DFT results

We ran r2SCAN-D4//ωB97X-D3(BJ) on the gas-phase dissociative electron attachment e⁻ + SiBr(NMe2)2 → SiBr(NMe2)⁻ + NMe2 (remark: not checked against measurements) and found that its thermochemical onset at 0 K is 1.43 eV.

When Rh(CH2CHCH2)3 on NH/Rh(111) at a precoverage of 3.8 NH/nm² (1.57 nm² cell) is calculated with rev-vdW-DF2, the shortest adsorbate-to-substrate C–Rh bond distance is 2.11 angstrom, the shortest adsorbate-to-substrate H–Rh bond distance is 2.01 angstrom, the length of the longest Rh-C bond within the adsorbed species is 2.21 angstrom and the longest C–C bond in the adsorbed species is 1.47 angstrom.

When the gas-phase reaction HCl + Si(CH3)(OSiH3)3 → CH4 + SiCl(OSiH3)3 (second reactant: a molecular model of a methyl; surface modeled: a low-k organosilicate) is calculated with ωB97X-D3(BJ), the length of the first reactant's hydrogen–chlorine bond undergoing reaction is 1.28 angstrom, the H-Cl Mayer BO (reacting bond, reactant 1) is 0.99, the length of the reacting Si–C bond in the second reactant is 1.84 angstrom, the Mayer bond order in reactant 2 of the Si–C bond involved in the reaction is 1.22 and the net atomic charge of the reacting Si in reactant 2 by Hirshfeld partitioning is 0.57 e.

We ran RPBE//rev-vdW-DF2 on CHCCHCC(a) → CCCHCC(a) + H(a) on RhAl(110)-Al/Rh and found that its activation barrier relative to the adsorbed reactant is 1.06 eV.

We ran harmonic transition-state theory on RPBE//rev-vdW-DF2 on H–P bond cleavage in PH* to form H* and P* on Ni-terminated δ-Ni2Si(100) (axis convention b < a < c) and found that its log10(k1/s⁻¹), forward step, T = 200 °C is 13.0, its log10(k1/s⁻¹), forward step, T = 300 °C is 13.1 and its log10(k1/s⁻¹), forward step, T = 400 °C is 13.1.

We ran r2SCAN on interstitial H near the interface of SiO2 on Si(111) (0.1 Å into the amorphous SiO2 from interface 2, bonded to 2 Si at charge +1, bonded to 1 Si at charge -1) (remark: one site in one model; the same calculation in HSE06 missed its lab check) and found that its Fermi energy relative to the Si VBM at which charge states +1 and -1 are equally stable is 0.63 eV.

When SiH3SiH2 adsorbed on O-precovered Mo(110) with 10.7 O atoms per nm² (1.12 nm² cell) is calculated with rev-vdW-DF2 (remark: the layer rearranges into a higher form than its reference, and a lower one may exist; an adsorbed state may be short-lived; the layer has a lower arrangement that the search missed), the net Bader charge of the adsorbate is -0.22 e, the adsorbate-induced work function change is -0.26 eV and the harmonic ν_max of the adsorbate is 2163 1/cm.

We ran PBEsol at r2SCAN's lattice on the hydrogen-oxygen pair (H_i–O_i) in monoclinic hafnia [P21/c] (charge +1, at a 3-fold site of O, C1 symmetry, local vibrational mode: the highest of 4, mainly a stretch of O-H) and found that its harmonic wavenumber is 3272 1/cm.

We ran r2SCAN+rVV10 on the etch step HF(g) → F (on 1 Ti) + H (on 1 O) (HF splitting its H-F bond, starting over Ti and O) on fluorinated anatase TiO2(001), with 4.7 terminal F per nm² (1.28 nm² cell) (remark: not checked against measurements) and found that its activation energy Ea, referenced to the adsorbed state is 0.02 eV, its ETS relative to the separated reactants is -0.33 eV, its Eb,rev is 0.58 eV and its effective activation energy Ea,eff (largest uphill climb from any state to a later one) is 0.02 eV.

We ran ωB97X-D3(BJ) on gaseous GeF2Br2⁺ (doublet, cation of: dibromodifluorogermane) and found that its zero-point energy correction is 0.186 eV, its min. harmonic vib. freq. is 110 1/cm and its highest harmonic frequency is 840 1/cm.

When the reaction AlH2(EtCp)* → AlH2* + (EtCp)* on Al/Ir-terminated IrAl(110) is calculated with harmonic transition-state theory on rev-vdW-DF2 (remark: this method missed its lab check on barriers; the path may rise further; only an estimate, as no saddle converged), the log10 of the reaction probability per incident gas molecule at 300 °C is 0.0.

We ran collision-limit rate theory on PBE0-D3(BJ)//ωB97X-D3(BJ) on the gas-phase formation of Cu(NH2NH) and HCl from CuCl and N2H4 by protonolysis (remark: the same calculation in ωB97M-V missed its lab check on rates; no saddle was found, and the real rate may be far lower; the pair may be trapped as a complex) and found that its log10 of an upper limit on the rate constant (cm³ molecule⁻¹ s⁻¹) at 100 °C in the high-pressure limit is -28.6, its log10 of an upper limit on the rate constant (cm³ molecule⁻¹ s⁻¹) at 200 °C in the high-pressure limit is -24.4, its log10 of an upper limit on the rate constant (cm³ molecule⁻¹ s⁻¹) at 300 °C in the high-pressure limit is -21.7 and its log10 of an upper limit on the rate constant (cm³ molecule⁻¹ s⁻¹) at 400 °C in the high-pressure limit is -19.7.

We ran ωB97M-V/SMD//B3LYP-D4 on the oxidation by aqueous H2O2 of the Si–Si bond in silicon modeled as a SiH2F–SiH3 cluster (3 further explicit waters, etchant at 1 mol/L, multistep oxidation) (remark: this method missed its lab check) and found that its G(reactant complex) − G(separated reactants) at 25 °C is 22.9 kJ/mol, its ΔG(separated reactants → TS1) for Si-O formation with 2 H transfers at 25 °C is 50.2 kJ/mol, its ΔGIM relative to the sum of the isolated reactants (adduct intermediate, T = 25 °C) is 40.7 kJ/mol, its Gibbs energy of the second transition state relative to the separated reactants (2 Si-O bonds form, Si-Si breaks, O-O breaks and 2 H transfers, 25 °C) is 92.5 kJ/mol and its Gibbs free energy change from the separated reactants to the product complex at 25 °C is -510.8 kJ/mol.

When bond cleavage in NH3* to yield NH2* and H* on Ru(0001) with an acetylacetonate adlayer of 2.5 ligands nm⁻² (1.59 nm² cell, acac: acetylacetonate) is calculated with r2SCAN+rVV10//rev-vdW-DF2 (remark: the same calculation in rev-vdW-DF2 missed its lab check on clean surfaces' barriers; the barrier may be too high, as the path starts above the reactants' lowest state; the clean surface's cell may differ in width), the change in apparent activation energy relative to the clean surface, both measured from the gas phase is 0.26 eV.

We ran rev-vdW-DF2 on Cu(acac)2 adsorbed on Al-terminated θ-CuAl2(001) (acac: acetylacetonate) (remark: this method missed its lab check on binding energies; a bond is so stretched that an adsorbate may be little more than its pieces) and found that its ΔG of adsorption at 200 °C and a pressure of 10 Pa, harmonic adsorbate model is -2.92 eV, its ΔG of adsorption at 300 °C and a pressure of 10 Pa, harmonic adsorbate model is -2.60 eV and its ΔG of adsorption at 400 °C and a pressure of 10 Pa, harmonic adsorbate model is -2.29 eV.

We ran RPBE on the fcc Cu(111) / Pd3Si-terminated Fe2P-type Pd2Si(0001) junction (listed from the bottom up, matched at 7:1 surface cells, strained by up to 1.7%, each crystal's close-packed rows turned from the last one's by 10°) (remark: the same calculation in r2SCAN missed its lab check; an idealized interface) and found that its work of adhesion between the lower Cu and the upper Pd2Si is 1.68 J/m2.